Simulation summary

With LDA, we obtain for polar orthorhombic (Pca21) Hf0.5Zr0.5O2 with La on 6.25% of the cation sites and compensating vacancies on 1.56% of the O sites ((111) film at 0% biaxial strain, one quasi-random Hf15Zr15La2O63 cell, single domain, axis 1 the long one and 3 along the polarization as counted from fluorite) (remark: not checked against measurements) an elastic constant C44 of 86 GPa, an elastic constant C55 of 84 GPa and an elastic constant C66 of 117 GPa.
With ωB97X-D3(BJ), we obtain for gaseous GeCl2Br⁻ (singlet, anion of: bromodichlorogermyl radical) a germanium–chlorine distance (centre to ligand) of 2.283 Å, an internuclear separation R(Ge–Br) of 2.457 Å, a Br–Ge–Cl angle of 97 ° and a θ(Cl–Ge–Cl) of 97 °.
Calculations on Si–O bond cleavage in Si(OH)3-OSiH3 (SiO2 cluster model) by HF with acetic acid in aqueous solution (associative reaction path, 1 M etchant as a preformed complex, 3 added explicit waters) with LC-ωPBE-D3(BJ)/SMD//B3LYP-D4 (remark: this method missed its lab check; a structure keeps a stray imaginary mode) yield a free energy of intermediate 2 (an adduct) with respect to the isolated reactants at 25 °C of 18.3 kJ/mol.
Calculations on the reaction PH2* → PH* + H* (decomposition of an adsorbed fragment; the group's H moves to a surface Si atom that is three or more bonds from its site, and its P atom bonds to a surface Si atom that is two bonds from its site) at the two atoms of one dimer (Si-PH2 and Si-H) on otherwise clean Si(001)-(2×1) with one subsurface C atom directly below the reaction site (surface supercell of 2.36 nm²) with transition-state theory on r²SCAN+rVV10 (remark: this method missed its lab check on barriers) yield a common logarithm of the rate constant in s⁻¹ for going from an intermediate over the barrier at 400 °C of 7.5, a common logarithm of the rate constant in s⁻¹ for going from an intermediate over the barrier at 600 °C of 8.8, a common logarithm of the rate constant in s⁻¹ for going from an intermediate over the barrier at 800 °C of 9.6 and a common logarithm of the rate constant in s⁻¹ for going from an intermediate over the barrier at 1000 °C of 10.1.
Calculations on Si at the hcp Ru Σ7 (21-30)[0001] symmetric tilt GB (solute concentration at the boundary of 1 atom/0.61 nm²) with r2SCAN (remark: only its sign was checked against measurements; the host has moments that may be an artifact) yield a solute-induced change in the work of separation per solute atom in the Rice-Wang model, solute staying where cleavage leaves it (negative = embrittling) of -0.23 eV and an areal change in separation energy caused by the solute, with no solute rearrangement to other sites on the fracture surface of -0.06 J m-2.
With ωB97X-D3(BJ), we obtain for gaseous SiH(SH) (name: hydrido(sulfanyl)silicon) a silicon–hydrogen distance (centre to ligand) of 1.519 Å, an internuclear separation R(Si–S) of 2.108 Å and a H–Si–S angle of 90 °.
With non-spin-polarized r²SCAN+rVV10//rev-vdW-DF2, we obtain for the reaction SiHI* → SiI* + H* on C54-TiSi2(111) (remark: the same calculation in rev-vdW-DF2 missed its lab check; these minima needn't be the lowest) a ΔE‡_fwd relative to the local minimum adjoining the TS on the reactant side of 0.090 eV and a barrier of the reverse reaction from the nearest minimum on the product side of the transition state of 0.242 eV.
As measured, Si (diamond, Fd-3m) has a defect level above the valence band of 0.24 eV (for Cu, donor). With HSE06, we obtain for copper at a substitutional site (Cu_Si) in diamond cubic silicon (space group Fd-3m) (lowest formation energy configuration for each q) (remark: the spin is unsure) a (0/+1) thermodynamic transition level above the valence band edge of 0.16 eV, a shift per unit pressure of the (+1/0) defect level measured from the valence band edge, ET − EV of -2 meV/GPa and a ∂(E_CBM − ε(+1/0))/∂P of -16 meV/GPa.
With rev-vdW-DF2, we obtain for Al(N(CH3)2)(CH3)2/Al3Ta(110) (Al-terminated) (remark: some starts fell apart, so it may be short-lived) a nearest-neighbour distance from adsorbate Al to surface Al of 2.63 Å, a shortest adsorbate-to-substrate Al–Ta bond distance of 2.92 Å, a shortest adsorbate-to-substrate C–Al bond distance of 2.24 Å, a shortest adsorbate-to-substrate N–Al bond distance of 1.99 Å, a maximum Al-C bond length within the adsorbate of 2.18 Å and a d_Al–N of the adsorbed species of 2.00 Å.
Calculations on one H2 molecule in amorphous phase of Ga2O3 (guest in the most stable position of one cell, its centre 2.31 Å from the nearest atom of the empty glass, nearest guest–host pair H–O at 2.18 Å) with r²SCAN on r²SCAN+rVV10 geometries (remark: not checked against measurements; a learned potential made the glass; for the intact gas, which may also react with the glass; a lower site may be missing) yield an incorporation energy relative to the isolated gas species (negative if bound) of 0.39 eV.
With transition-state theory on ωB97M(2)//PBE0-D3(BJ), we obtain for the gas-phase reaction Hf(vinyl)Cl3 → HfHCl3 + C2H2 (remark: not checked against measurements; the saddle lies below the separated products) a log10 k_uni (s⁻¹) in the high-pressure limit at 200 °C of -6.2, a log10 k_uni (s⁻¹) in the high-pressure limit at 300 °C of -2.8 and a log10 k_uni (s⁻¹) in the high-pressure limit at 400 °C of -0.4.
Calculations on a Br atom (bonded to H, and to Ru of the surface) of intact adsorbed HBr on clean (110)-oriented RuAl surface (surface coverage 1.00 nm⁻²) with r²SCAN on r²SCAN+rVV10 geometries (remark: at best metastable, as a reacted form is lower) yield a ground-state q_Bader(Br) of -0.11 e, a final-state Bader charge of Br, including the core-hole charge of 0.22 e and a ΔN_Bader of the adsorbate (core-hole state minus ground state, overestimates charge transfer) of 0.66.
Calculations on the reaction Cl* + aniline → NHPh* + HCl on α-cristobalite SiO2(101) with 4.9 Cl per nm² (1.63 nm² cell, gas at 10 Pa) with transition-state theory on rev-vdW-DF2//r²SCAN+rVV10 (remark: this method missed its lab check on sticking probabilities) yield an activation energy for reaction out of the adsorbed state from the Arrhenius equation at 250 °C of 1.09 eV, a common logarithm of the forward reaction rate coefficient (per second, from the adsorbed state) at 250 °C of 0.4, a log10 of the backward rate constant (s⁻¹) at 250 °C of 1.9 and a log10 of the reaction probability at 250 °C of -13.3.
Calculations on Er on Hf's site in HfZrO4 (space group Cmmm) with DD-RSH-CAM (remark: a lower state may be missing; the carriers may be the host's own; a charge may not be stable; a further charge may be stable; this method missed its lab check) yield a most positive thermodynamically stable charge state of 1 e.
Calculations on the metal atom (of those within 4 Å) whose 1s level changes most at interstitial H (charge +1) in InGaZnO4 (amorphous, low density, 5.24 g/cm³) with LAK ΔSCF on r²SCAN geometries (remark: not checked against measurements; a learned potential made the glass; some sites include a lasting rearrangement of the glass) yield a site-to-site variation (1σ) in the In 3d core-level shift across the 6 sites where the atom in question is In of 0.27 eV and a site-to-site variation (1σ) in the Zn 2p core-level shift across the 14 sites where the atom in question is Zn of 0.28 eV.
With HSE06, we obtain for a near-interface Si dangling bond (two Si neighbors and one O neighbor) in the HfO2/nitrided SiO2 gate stack on Si(001) (0.4 Å from the bottom SiO2/Si(001) interface (interface 4), on the Si side) (remark: one site in one model) a net spin moment, q = 0 of 1 Bohr magnetons, a shortest bond distance from the Si atom, to a neighbouring O, charge state 0 of 1.657 Å, a partial charge of the silicon atom from intrinsic atomic orbitals, charge state 0 of 0.53 e and a Hirshfeld spin population of the most spin-polarized atom, Si, charge state 0 of 0.59 Bohr magnetons.
With scalar-relativistic Hartree-Fock, we obtain for the strontium–cesium neutral-atom pair in isolation (lowest state found, referenced to the free atoms) (remark: not checked against measurements) a potential energy of interaction with the atoms 0.8 Å apart of 638.3 eV, a potential energy of interaction with the atoms 0.9 Å apart of 415.6 eV, a potential energy of interaction with the atoms 1 Å apart of 284.6 eV, a potential energy of interaction with the atoms 1.1 Å apart of 201.1 eV, a potential energy of interaction with the atoms 1.2 Å apart of 144.4 eV and a potential energy of interaction with the atoms 1.3 Å apart of 104.7 eV.
With ωB97M-V/SMD//B3LYP-D4 with no outer waters, we obtain for [SrCl(H2O)7]+ in water (CN = 8, square antiprismatic, total spin 0) a Sr–Cl Wiberg bond index of 0.09, a minimum Sr–water Wiberg bond order of 0.04 and a largest Sr–O(water) Wiberg bond index of 0.05.
With PBE0-D3(BJ), we obtain for gaseous [InMe2(OtBu)]2 a μ of 0.15 D, a HOMO level of -6.66 eV, a calculated H-L gap of 6.21 eV, an E_ZPE of 1034.9 kJ/mol, an entropy at 298 K and standard pressure of 732 J/(mol K) and a strongest infrared absorption peak, harmonic wavenumber of 978 cm⁻¹.
With r²SCAN+rVV10, we obtain for polar Pca2₁ ZrO2 with cation-site fractions of 3.12% La and 3.12% Ta (unstressed, a single quasi-random Zr30LaTaO64 supercell, uniform P reversal in which polar and spacer layers trade places) (remark: not checked against measurements; the saddle didn't fully converge; the band's highest image may be no saddle; another path to the same state is lower) a ferroelectric switching barrier of 96.5 meV per formula unit.
Calculations on the gas-phase dissociative ionization e⁻ + GaHMeCl → GaHMe⁺ + Cl + 2 e⁻ with CCSD(T)//ωB97X-D3(BJ) (remark: not checked against measurements) yield a thermochemical reaction threshold ΔE(0 K) of 11.09 eV.
Calculations on one N2 molecule in hydrogenated amorphous silicon (a-Si:H) containing 10% hydrogen (H12Si108 supercell) (guest in the most stable position of one cell, its centre 2.77 Å from the nearest atom of the empty glass, nearest guest–host pair N–Si at 2.77 Å) with PBE0-D3(BJ) on r²SCAN+rVV10 geometries (remark: not checked against measurements; a learned potential made the glass; for the intact gas, which may also react with the glass) yield an incorporation energy relative to the isolated gas species (negative if bound) of 0.36 eV.
Calculations on the gas-phase reaction Si(NMe2)3(NEt2) → Si(NHEt)(NMe2)3 + C2H4 with PBE0-D3(BJ) yield an imaginary frequency of the transition state (absolute value) of 667 cm⁻¹, an interatomic distance between carbon and hydrogen in the transition state, for the bond that breaks of 1.787 Å, an interatomic distance between nitrogen and carbon in the transition state, for the bond that breaks of 1.565 Å and a TS N-H bond distance (bond being made) of 1.116 Å.
With RPBE//rev-vdW-DF2, we obtain for Si2Cl6* → SiCl2SiCl3* + Cl* on Si-terminated TiSi(210) (b < c < a) (remark: DFT didn't follow the whole path; the saddle is mainly another motion than the bond's breaking; the reactant is unbound in this method, so this means little) an Ea from the adsorbed reactant of 0.27 eV.
With PBE0-D3(BJ), we obtain for the gas-phase reaction SbBr3 → SbBr2 + Br an initial-state Sb-Br bond length for the ligand that is lost of 2.494 Å, a sum of Wiberg-Mayer bond orders to the leaving ligand of 0.91, an inverse compliance constant of the breaking bond of 179 N/m, a net Bader charge on the leaving group in the reactant of -0.45 e and a ΔE_elec for dissociation into unrelaxed fragments of 287 kJ/mol.
Calculations on the aqueous conversion of [Zn(C2H8N2)(H2O)4]²⁺ (octahedral, singlet, ligand bound by 2 amine N) to [Zn(C2H8N2)(H2O)3]²⁺ (trigonal bipyramidal, singlet, ligand bound by 2 amine N) (balanced by liquid water; ligand, in any protonation state: ethylenediamine) with PBE0-D3(BJ)/SMD//B3LYP-D4 with no outer waters (remark: not checked against measurements) yield a standard ΔG at 25 °C of 0.2 kJ/mol.
Calculations on the fcc Ir(111)/CsCl-type NiAl(110) interface (lowest layer listed first, 13 and 7 surface cells matched, strain within 1.4%, close-packed rows parallel) with PBEsol + spin-orbit coupling + Landauer transport (remark: the same calculation in r2SCAN missed its lab check on sharp joins of pure metals; an idealized interface) yield an ASR (area-specific resistance) of 0.752 fΩ m², a mean electron reflection probability for incidence from the lower Ir of 64.0 %, a mean interface reflection probability for electrons from the upper NiAl of 35.6 % and an area-normalised Landauer conductance, G/A of 0.6621 ×10¹⁵ S/m².
With PBEsol (partly with r²SCAN force constants) + T-matrix and Boltzmann transport, we obtain for the O vacancy in bixbyite indium(III) oxide (net charge +2 per defect, number density 1 x 10^20/cm^3, scattering by free charge carriers excluded) (remark: the same calculation in r2SCAN missed its lab check on dopants that give free carriers; the defect's scattering is probably a little low; the change in the bonds probably reaches beyond the atoms calculated; a lower structure may have been missed; this charge state may not be the stable one) a κL (300 K, boundary MFP 20 nm) of 3.27 W/mK, a κL (300 K, boundary MFP 100 nm) of 5.29 W/mK and a κL (300 K, boundary MFP 1000 nm) of 8.80 W/mK.
Calculations on the TaN(10-11) surface reaction Ta(NH)F4* → Ta(NH)F3* + F* (ε phase, N-terminated slab) with optB88-vdW//rev-vdW-DF2 (remark: the same calculation in rev-vdW-DF2 missed its lab check; the barrier may be too low, as DFT didn't follow the whole path) yield an Ea from the adsorbed reactant of 0.19 eV.
Calculations on gaseous ZrClBr3 (name: tribromochlorozirconium) with r²SCAN-D4//ωB97X-D3(BJ) (remark: not checked against measurements) yield an IE_ad of 10.26 eV, a vertical first electron affinity of 1.13 eV, an adiabatic electron affinity (AEA) of 1.65 eV and a vertical electron detachment energy of the anion of 2.05 eV.
With PBE0-D3(BJ)//ωB97X-D3(BJ), we obtain for gaseous SnH3(NMe2) (name: (dimethylamido)trihydridotin) (remark: not checked against measurements) a vertical ionization potential of 7.94 eV and an IE_ad of 7.32 eV.
With LAK on r²SCAN geometries, we obtain for an O atom (bonded to 3 Ga; 2.89 Å from the defect) at an O vacancy holding one H (charge -1; as H on metal; the missing O was bonded to 1 In, 2 Ga and 1 Zn; nearest metals Ga at 1.6 Å, In at 1.8 Å, Ga at 2.1 Å, Zn at 2.6 Å and Zn at 3.6 Å) in amorphous mixed oxide of indium, gallium and zinc in the atomic proportions 1:2:1 (remark: such values missed their lab check; a learned potential made the glass; metals trap two of the electrons, and in HSE06 such forms are almost never as stable as charge +1) a ¹⁷O quadrupolar coupling constant C_Q of 5.38 MHz.